First-principles data

YMgZn [P-62m], r2SCAN structure
functional: LAK + Boltzmann transport with a constant mean free path
remark: the same calculation in r2SCAN missed its lab check; so anisotropic that a polycrystal's value can lie far from the mean
ordinary Hall coefficient R0 at 295 K in a weak field parallel to a (negative for electron-like carriers): 1.02 ×10⁻¹⁰ m³/C
low-field ordinary Hall coeff. (295 K, B ∥ c, n-type negative): 7.83 ×10⁻¹⁰ m³/C
direction-averaged initial slope dρ_H/dB of the ordinary Hall resistivity at 295 K (negative if electron-like): 3.29 ×10⁻¹⁰ m³/C

BaIn2 [Imma], r2SCAN structure, axes a < b < c
functional: LAK + Boltzmann transport with a constant relaxation time
remark: the same calculation in r2SCAN missed its lab check on Hall coefficients for a constant mean free path
ordinary Hall coefficient R0 at 295 K in a weak field parallel to a (negative for electron-like carriers): 12.1 ×10⁻¹⁰ m³/C
295 K ordinary Hall coeff. (low field, B along b, − for electrons, + for holes): 42.4 ×10⁻¹⁰ m³/C
low-field ordinary Hall coeff. (295 K, B ∥ c, n-type negative): 19.0 ×10⁻¹⁰ m³/C
direction-averaged initial slope dρ_H/dB of the ordinary Hall resistivity at 295 K (negative if electron-like): 24.5 ×10⁻¹⁰ m³/C

Mg3Co2Ga7 [C2/c], r2SCAN structure, axes a < c < b
functional: PBEsol + Boltzmann transport with a constant relaxation time
remark: the same calculation in r2SCAN missed its lab check on Hall coefficients for a constant mean free path; so anisotropic that a polycrystal's value can lie far from the mean
direction-averaged initial slope dρ_H/dB of the ordinary Hall resistivity at 295 K (negative if electron-like): 1.15 ×10⁻¹⁰ m³/C

SrAu2Al2 [P4/nmm], r2SCAN structure
functional: PBEsol + Boltzmann transport with a constant relaxation time
remark: the same calculation in r2SCAN missed its lab check on Hall coefficients for a constant mean free path; the mean Hall coefficient's sign depends on the scattering that is assumed; so anisotropic that a polycrystal's value can lie far from the mean
ordinary Hall coefficient R0 at 295 K in a weak field parallel to a (negative for electron-like carriers): -2.12 ×10⁻¹⁰ m³/C
low-field ordinary Hall coeff. (295 K, B ∥ c, n-type negative): -0.172 ×10⁻¹⁰ m³/C
direction-averaged initial slope dρ_H/dB of the ordinary Hall resistivity at 295 K (negative if electron-like): -1.47 ×10⁻¹⁰ m³/C

chalcopyrite TlCuSe2, r2SCAN structure
functional: r2SCAN + Boltzmann transport with a constant mean free path
remark: this method missed its lab check; its Fermi surface is small, so slight doping could change this greatly; it has a gap, or nearly one, in some functional, so may be no metal
ordinary Hall coefficient R0 at 295 K in a weak field parallel to a (negative for electron-like carriers): -524 ×10⁻¹⁰ m³/C
low-field ordinary Hall coeff. (295 K, B ∥ c, n-type negative): -2550 ×10⁻¹⁰ m³/C
direction-averaged initial slope dρ_H/dB of the ordinary Hall resistivity at 295 K (negative if electron-like): -1200 ×10⁻¹⁰ m³/C

Ca2N [R-3m], r2SCAN structure
functional: PBEsol + Boltzmann transport with a constant mean free path
remark: the same calculation in r2SCAN missed its lab check; without dispersion, so weakly bound layers or chains may lie too far apart; so anisotropic that a polycrystal's value can lie far from the mean
ordinary Hall coefficient R0 at 295 K in a weak field parallel to a (negative for electron-like carriers): -2.43 ×10⁻¹⁰ m³/C
low-field ordinary Hall coeff. (295 K, B ∥ c, n-type negative): -4.42 ×10⁻¹⁰ m³/C
direction-averaged initial slope dρ_H/dB of the ordinary Hall resistivity at 295 K (negative if electron-like): -3.09 ×10⁻¹⁰ m³/C

LaMgSi2 [I41/amd], r2SCAN structure
functional: PBEsol + Boltzmann transport with a constant relaxation time
remark: the same calculation in r2SCAN missed its lab check on Hall coefficients for a constant mean free path; so anisotropic that a polycrystal's value can lie far from the mean
ordinary Hall coefficient R0 at 295 K in a weak field parallel to a (negative for electron-like carriers): -3.96 ×10⁻¹⁰ m³/C
low-field ordinary Hall coeff. (295 K, B ∥ c, n-type negative): -6.14 ×10⁻¹⁰ m³/C
direction-averaged initial slope dρ_H/dB of the ordinary Hall resistivity at 295 K (negative if electron-like): -4.69 ×10⁻¹⁰ m³/C

Hf5Pd9P7 [Amm2], r2SCAN structure, axes a < c < b
functional: HSE06 + Boltzmann transport with a constant relaxation time
remark: the same calculation in r2SCAN missed its lab check on Hall coefficients for a constant mean free path; so anisotropic that a polycrystal's value can lie far from the mean
ordinary Hall coefficient R0 at 295 K in a weak field parallel to a (negative for electron-like carriers): -18.9 ×10⁻¹⁰ m³/C
295 K ordinary Hall coeff. (low field, B along b, − for electrons, + for holes): 1.33 ×10⁻¹⁰ m³/C
low-field ordinary Hall coeff. (295 K, B ∥ c, n-type negative): 14.2 ×10⁻¹⁰ m³/C
direction-averaged initial slope dρ_H/dB of the ordinary Hall resistivity at 295 K (negative if electron-like): -1.14 ×10⁻¹⁰ m³/C

Au2Be [I4/mmm], r2SCAN structure
functional: HSE06 + Boltzmann transport with a constant relaxation time
remark: the same calculation in r2SCAN missed its lab check on Hall coefficients for a constant mean free path; the mean Hall coefficient's sign depends on the scattering that is assumed
ordinary Hall coefficient R0 at 295 K in a weak field parallel to a (negative for electron-like carriers): -0.396 ×10⁻¹⁰ m³/C
low-field ordinary Hall coeff. (295 K, B ∥ c, n-type negative): 0.048 ×10⁻¹⁰ m³/C
direction-averaged initial slope dρ_H/dB of the ordinary Hall resistivity at 295 K (negative if electron-like): -0.248 ×10⁻¹⁰ m³/C

YPb2 [Cmcm], r2SCAN structure, axes c < a < b
functional: HSE06 + Boltzmann transport with a constant mean free path
remark: the same calculation in r2SCAN missed its lab check; a component's sign depends on the scattering that is assumed
ordinary Hall coefficient R0 at 295 K in a weak field parallel to a (negative for electron-like carriers): -0.305 ×10⁻¹⁰ m³/C
295 K ordinary Hall coeff. (low field, B along b, − for electrons, + for holes): -0.852 ×10⁻¹⁰ m³/C
low-field ordinary Hall coeff. (295 K, B ∥ c, n-type negative): 0.154 ×10⁻¹⁰ m³/C
direction-averaged initial slope dρ_H/dB of the ordinary Hall resistivity at 295 K (negative if electron-like): -0.334 ×10⁻¹⁰ m³/C

AlB2-type yttrium diboride, r2SCAN structure
functional: LAK + Boltzmann transport with a constant relaxation time
remark: the same calculation in r2SCAN missed its lab check on Hall coefficients for a constant mean free path; the mean Hall coefficient's sign depends on the scattering that is assumed
ordinary Hall coefficient R0 at 295 K in a weak field parallel to a (negative for electron-like carriers): 1.59 ×10⁻¹⁰ m³/C
low-field ordinary Hall coeff. (295 K, B ∥ c, n-type negative): -0.715 ×10⁻¹⁰ m³/C
direction-averaged initial slope dρ_H/dB of the ordinary Hall resistivity at 295 K (negative if electron-like): 0.823 ×10⁻¹⁰ m³/C

ScAlGe [Cmcm], r2SCAN structure, axes a < c < b
functional: r2SCAN + Boltzmann transport with a constant mean free path
remark: this method missed its lab check; a component's sign depends on the scattering that is assumed
ordinary Hall coefficient R0 at 295 K in a weak field parallel to a (negative for electron-like carriers): 2.25 ×10⁻¹⁰ m³/C
295 K ordinary Hall coeff. (low field, B along b, − for electrons, + for holes): -0.238 ×10⁻¹⁰ m³/C
low-field ordinary Hall coeff. (295 K, B ∥ c, n-type negative): 8.76 ×10⁻¹⁰ m³/C
direction-averaged initial slope dρ_H/dB of the ordinary Hall resistivity at 295 K (negative if electron-like): 3.59 ×10⁻¹⁰ m³/C

La2Pd2In [P4/mbm], r2SCAN structure
functional: LAK + Boltzmann transport with a constant relaxation time
remark: the same calculation in r2SCAN missed its lab check on Hall coefficients for a constant mean free path; the mean Hall coefficient's sign depends on the scattering that is assumed
ordinary Hall coefficient R0 at 295 K in a weak field parallel to a (negative for electron-like carriers): -0.977 ×10⁻¹⁰ m³/C
low-field ordinary Hall coeff. (295 K, B ∥ c, n-type negative): -0.883 ×10⁻¹⁰ m³/C
direction-averaged initial slope dρ_H/dB of the ordinary Hall resistivity at 295 K (negative if electron-like): -0.946 ×10⁻¹⁰ m³/C

CrB-type strontium monogermanide, axes c < a < b
functional: RPBE + Boltzmann transport with electron-phonon scattering
remark: the same calculation in r2SCAN missed its lab check on Hall coefficients for a constant mean free path; so anisotropic that a polycrystal's value can lie far from the mean
ordinary Hall coefficient R0 at 295 K in a weak field parallel to a (negative for electron-like carriers): -13.1 ×10⁻¹⁰ m³/C
295 K ordinary Hall coeff. (low field, B along b, − for electrons, + for holes): 13.2 ×10⁻¹⁰ m³/C
low-field ordinary Hall coeff. (295 K, B ∥ c, n-type negative): -12.2 ×10⁻¹⁰ m³/C
direction-averaged initial slope dρ_H/dB of the ordinary Hall resistivity at 295 K (negative if electron-like): -4.03 ×10⁻¹⁰ m³/C
phonon-limited μH at 295 K (from directional averages): 11 cm²/(V s)

PdSn3 [Cmce], r2SCAN structure, axes b < c < a
functional: r2SCAN + SOC + Boltzmann transport with a constant mean free path
remark: the same calculation in r2SCAN missed its lab check
ordinary Hall coefficient R0 at 295 K in a weak field parallel to a (negative for electron-like carriers): -4.85 ×10⁻¹⁰ m³/C
295 K ordinary Hall coeff. (low field, B along b, − for electrons, + for holes): 2.78 ×10⁻¹⁰ m³/C
low-field ordinary Hall coeff. (295 K, B ∥ c, n-type negative): -1.81 ×10⁻¹⁰ m³/C
direction-averaged initial slope dρ_H/dB of the ordinary Hall resistivity at 295 K (negative if electron-like): -1.29 ×10⁻¹⁰ m³/C

osmium disilicide [C2/m], r2SCAN structure, axes b < c < a
functional: PBEsol + Boltzmann transport with a constant mean free path
remark: the same calculation in r2SCAN missed its lab check; it has a gap, or nearly one, in some functional, so may be no metal; a component's sign depends on the scattering that is assumed; so anisotropic that a polycrystal's value can lie far from the mean
direction-averaged initial slope dρ_H/dB of the ordinary Hall resistivity at 295 K (negative if electron-like): -3.90 ×10⁻¹⁰ m³/C